Calculated properties

Within r2SCAN+U, triclinic Ge2 Ni1 O12 Te2 (space group P-1) is found to have a ΔEf of -1.1 eV per atom.

monoclinic Ge2 Te3 (space group C2/c) was studied in hybrid DFT (HSE06), where its computed energy gap equals 1.3 eV.

monoclinic C2 Nb1 Zr2 (space group C2/m) was studied in r2SCAN, with faces that a learned potential relaxed and DFT didn't, where its energy of formation of a 5 nm nanocrystal based on surface slabs optimised with an ML potential instead of DFT equals -0.448 eV per atom.

The (010) surface of Li2BeSiO4 (space group Pc) (atoms: as cut, against: water) was studied in band alignment (HSE06, as a correction to r2SCAN+rVV10), where its HER driving force of conduction-band electrons at pH 7 from HSE06 equals 4.64 eV, its OER driving force of photogenerated holes at pH 7 from HSE06 equals 2.21 eV and its lower of the HSE06 driving forces for hydrogen and oxygen evolution at pH 7 equals 2.21 eV.

Within r2SCAN+rVV10, monoclinic Ag1 Bi2 K1 O4 (space group C2/m) is found to have a ΔEf of -1.2 eV per atom.

The point defect Fe_i in orthorhombic Ga1 La3 O6 (space group Cmc2_1) was studied in the study of a defect (r2SCAN, against HSE06's band edges), where its E_form (mid-gap Fermi level, growth conditions favoring the defect) equals 2.20 eV and its interstitial formation energy at mid-gap (elemental reference) equals 2.20 eV.

a tetragonal Ho2 Pt9 Ta1(113) slab (space group P4/mmm) was studied in DFT (r2SCAN) (remark: on (113), nearest to Pt), where its dissociation barrier of adsorbed H2S (r2SCAN) equals 0.11 eV and its ETS(H2S dissociation, r²SCAN) equals -0.716 eV.

Nd5Bi3 (space group P63/mcm) was studied in r2SCAN+rVV10, where its rigidity modulus equals 32 GPa and its tensile modulus equals 83 GPa.

The point defect Zr_Lu in rhombohedral Lu6 O12 W1 (space group R-3) was studied in the study of a defect in HSE06 (with r2SCAN's lattice and size correction), where its EC − ED (HSE06) equals 1.02 eV and its depth of the deepest CTL from the closest band edge (HSE06 hybrid functional) equals 1.02 eV.

Within DFT (r2SCAN), a hexagonal B1 O3 Sb1 Sr3(10-12) slab (space group P6_3/mmc) is found to have a surface energy γ of 0.9 J/m^2.

Within mTASK, smithsonite (zinc carbonate) (space group R-3c) is found to have a DFT energy gap at the mTASK level of 5.72 eV.

α-titanium (non-spin-polarized) was studied in DFT (r2SCAN), where its crystallographic density Dx equals 4.59 g/cc, its atomization energy per atom equals 4.67 eV per atom and its Fermi-level density of states equals 0.811 per eV per atom. When Ti (P63/mmc) is measured, the cohesive energy is 112 kcal/mol (298 K). When Ti (hex, P63/mmc) is measured, the density is 4.51 g/cm³.

Within r2SCAN+rVV10, trigonal Ag1 Te2 Tm1 (space group P-3m1) is found to have a ΔEf of -1.0 eV per atom.

tetragonal Ag1 Bi1 F4 (space group P4/mmm) was studied in an optimally tuned hybrid (PBE-based, with a spin-orbit correction), where its offset of the lowest direct gap above the band gap, calculated with the optimally tuned hybrid equals 0.06 eV.

A neutral Sb vacancy in MgSb2Se4 (space group C2/m) was studied in r2SCAN+rVV10, where its ΔM_tot per vacancy equals 0.00 μB.

orthorhombic magnesium aluminate (space group Imma) was studied in hybrid DFT (HSE06), where its computed energy gap equals 6.3 eV.

Al7Ta16AsO48 (space group Fmmm) was studied in hybrid DFT (HSE06), where its computed energy gap equals 0.9 eV.

Within DFT (r2SCAN), TaRe2B (space group Cmcm) is found to have a crystallographic density Dx of 17.93 g/cc, a ΔE vs. competing phases of 20 meV per atom, an atomization energy per atom of 7.78 eV per atom and a Fermi-level density of states of 0.25 per eV per atom.

orthorhombic Ca2 Ga3 Si1 (space group Pmm2) was studied in DFT (r2SCAN), where its crystallographic density Dx equals 3.96 g/cc, its ΔE vs. competing phases equals 1 meV per atom, its atomization energy per atom equals 3.47 eV per atom and its Fermi-level density of states equals 0.25 per eV per atom.

Within DFT (r2SCAN), tetragonal As2 Ca2 Pd5 (space group P4/mmm) is found to have a crystallographic density Dx of 7.80 g/cc, a ΔE vs. competing phases of 46 meV per atom, an atomization energy per atom of 4.13 eV per atom and a Fermi-level density of states of 0.34 per eV per atom.

tetragonal Ag2 Cd1 Sn1 Te4 (space group I-4) was studied in r2SCAN+rVV10, where its ΔEf equals -0.2 eV per atom.

K2BeGeTe4 (space group I-42m) was studied in r2SCAN+rVV10, where its atomic volume equals 30 Å³ per atom.

Within DFT (r2SCAN), titanium tin carbide MAX phase (face: (0 0 1)) is found to have a surface energy of the most stable (001) termination of 1.30 J/m^2 and a work function of the most stable (001) termination of 5.04 eV.

monoclinic Ga1 Mo1 O2 (space group P2/c) was studied in DFT (r2SCAN), where its atomic volume equals 12 Å³ per atom.